[RPBE] Y5Mo2O12 (space group C2/m), (11-2) slab (remark: on (11−2), with the saddle 0.73 eV below the gas): DFT-RPBE H2O dissociation barrier starting from the gas-phase molecule = 0.00 eV
[RPBE] MgHf (space group P4/nmm), (001) slab (remark: on (001), nearest to Mg): DFT-RPBE H2O dissociation barrier starting from the gas-phase molecule = 0.07 eV, dissociation barrier of adsorbed H2O (RPBE) = 0.45 eV, H2O dissociation TS energy (RPBE) = 0.069 eV
[RPBE] TiW3 (space group Immm), (001) slab (remark: on the TiW side of (001), with the saddle 0.07 eV below the gas): DFT-RPBE H2O dissociation barrier starting from the gas-phase molecule = 0.00 eV
[RPBE] Ni5Cu4 (space group I4/mmm), (301) slab (remark: on (301), next to Ni): DFT-RPBE H2O dissociation barrier starting from the gas-phase molecule = 0.81 eV, H2O dissociation TS energy (RPBE) = 0.81 eV
[RPBE] Y4AsSe3 (space group I4/mmm), (001) slab (remark: on the Y2AsSe side of (001), O next to Y, H to As and Y): DFT-RPBE H2O dissociation barrier starting from the gas-phase molecule = 0.22 eV, dissociation barrier of adsorbed H2O (RPBE) = 0.71 eV, H2O dissociation TS energy (RPBE) = 0.22 eV
[RPBE] Y2O2(O2) (space group C2/m), (11-1) slab (remark: on (11−1), with the saddle 0.33 eV below the gas): DFT-RPBE H2O dissociation barrier starting from the gas-phase molecule = 0.00 eV
[RPBE] NiP (space group Pbca), (010) surface (remark: on (010), next to P): DFT-RPBE H2O dissociation barrier starting from the gas-phase molecule = 0.91 eV, H2O dissociation TS energy (RPBE) = 0.91 eV, DFT-RPBE energy of side-by-side H2O dissociation products = -0.11 eV
[RPBE] CaNi2As2 (space group I4/mmm), (103) surface (remark: on (103), O next to Ca, H to As): DFT-RPBE H2O dissociation barrier starting from the gas-phase molecule = 0.46 eV, dissociation barrier of adsorbed H2O (RPBE) = 0.94 eV, H2O dissociation TS energy (RPBE) = 0.46 eV, DFT-RPBE energy of side-by-side H2O dissociation products = 0.27 eV
[RPBE] Ti2CN (space group R-3m), (10-14) slab (remark: on (10−14), O next to Ti, H to C and Ti): DFT-RPBE H2O dissociation barrier starting from the gas-phase molecule = 0.22 eV, dissociation barrier of adsorbed H2O (RPBE) = 0.51 eV, H2O dissociation TS energy (RPBE) = 0.221 eV
[RPBE] YIrGe2 (space group Immm), (103) slab (remark: on (103), with the saddle 0.24 eV below the gas): DFT-RPBE H2O dissociation barrier starting from the gas-phase molecule = 0.00 eV
[RPBE] rock-salt NbC (space group Fm-3m), (100) surface (remark: on (100), O next to Nb, H to C and Nb): DFT-RPBE H2O dissociation barrier starting from the gas-phase molecule = 0.47 eV, dissociation barrier of adsorbed H2O (RPBE) = 0.71 eV, H2O dissociation TS energy (RPBE) = 0.468 eV
[RPBE] Zr5N2 (space group C2/c), (20-1) slab (remark: on the Zr side of (20−1), with the saddle 0.43 eV below the gas): DFT-RPBE H2O dissociation barrier starting from the gas-phase molecule = 0.00 eV
[RPBE] ordered Hf0.8Zr0.2N (space group I4/m), (001) slab (remark: on (001), with the saddle 0.11 eV below the gas): DFT-RPBE H2O dissociation barrier starting from the gas-phase molecule = 0.00 eV
[RPBE] vasilite (Pd16S7), (111) slab (remark: on the Pd side of (111), O next to Pd, H to S): DFT-RPBE H2O dissociation barrier starting from the gas-phase molecule = 0.57 eV, dissociation barrier of adsorbed H2O (RPBE) = 1.08 eV, H2O dissociation TS energy (RPBE) = 0.572 eV
[RPBE] Y3NiRh (space group P2_1/m), (100) slab (remark: on the second side of (100), with the saddle 0.47 eV below the gas): DFT-RPBE H2O dissociation barrier starting from the gas-phase molecule = 0.00 eV
[RPBE] ScHf2Sb (space group Cmcm), (010) slab (remark: on (010), O next to Sc, H to Sb and Sc): DFT-RPBE H2O dissociation barrier starting from the gas-phase molecule = 0.25 eV, dissociation barrier of adsorbed H2O (RPBE) = 0.85 eV, H2O dissociation TS energy (RPBE) = 0.253 eV
[RPBE] LaCoGe2 (space group Cmcm), (131) surface (remark: on (131), O next to La, H to Co and La): DFT-RPBE H2O dissociation barrier starting from the gas-phase molecule = 0.03 eV, dissociation barrier of adsorbed H2O (RPBE) = 0.53 eV, H2O dissociation TS energy (RPBE) = 0.026 eV, DFT-RPBE energy of side-by-side H2O dissociation products = -0.73 eV
[RPBE] Zr4AlGe7 (space group I-4m2), (001) surface (remark: on the first side of (001), O next to Zr, H to Ge and Zr): DFT-RPBE H2O dissociation barrier starting from the gas-phase molecule = 0.88 eV, dissociation barrier of adsorbed H2O (RPBE) = 1.15 eV, H2O dissociation TS energy (RPBE) = 0.88 eV
[RPBE] Fe5B2P (space group I4/mcm), (001) slab (remark: on (001), next to Fe): DFT-RPBE H2O dissociation barrier starting from the gas-phase molecule = 0.81 eV, H2O dissociation TS energy (RPBE) = 0.81 eV, DFT-RPBE energy of side-by-side H2O dissociation products = 0.20 eV
[RPBE] Mo3Al2C (space group P4_132), (110) slab (remark: on (110), next to Mo): DFT-RPBE H2O dissociation barrier starting from the gas-phase molecule = 0.10 eV, dissociation barrier of adsorbed H2O (RPBE) = 0.74 eV, H2O dissociation TS energy (RPBE) = 0.10 eV, DFT-RPBE energy of side-by-side H2O dissociation products = -1.23 eV
[RPBE] Ni4Pb3Sn (space group Pmmn), (001) slab (remark: on (001), nearest to Ni and Pb): DFT-RPBE H2O dissociation barrier starting from the gas-phase molecule = 0.93 eV, H2O dissociation TS energy (RPBE) = 0.93 eV
[RPBE] Ir4CuB3 (space group Pmmm), (001) slab (remark: on the Ir side of (001), next to Ir): DFT-RPBE H2O dissociation barrier starting from the gas-phase molecule = 0.58 eV, dissociation barrier of adsorbed H2O (RPBE) = 0.72 eV, H2O dissociation TS energy (RPBE) = 0.578 eV, DFT-RPBE energy of side-by-side H2O dissociation products = -0.06 eV
[RPBE] HfPdAu2 (space group Pmmn), (001) slab (remark: on (001), O next to Hf, H to Hf and Pd): DFT-RPBE H2O dissociation barrier starting from the gas-phase molecule = 0.22 eV, dissociation barrier of adsorbed H2O (RPBE) = 0.61 eV, H2O dissociation TS energy (RPBE) = 0.22 eV
[RPBE] Ti2TaC3 (space group Immm), (130) slab (remark: on (130), O next to Ta, H to C and Ta): DFT-RPBE H2O dissociation barrier starting from the gas-phase molecule = 0.22 eV, dissociation barrier of adsorbed H2O (RPBE) = 0.54 eV, H2O dissociation TS energy (RPBE) = 0.22 eV